Compound; Case; Functional; Remark; Minimum segregation energy over all sites, relative to a substitutional site in bulk Mo (negative if bound) [eV]
Hf at the Σ7 [-111] symmetric tilt boundary with a (321) boundary plane in bcc Mo; 1 solute atom per 0.93 nm²; PBEsol; the same calculation in r2SCAN missed its lab check; -0.71
Pb at the Mo(001)/TiN(001) coincidence interface; A = 0.79 nm² per solute, coincidence lattice of 8:9 surface meshes, azimuthal rotation 45°, TiN strained by -0.7% and -0.7%; PBEsol; "not checked against measurements; an idealized interface, with no sites tried inside the TiN"; -1.74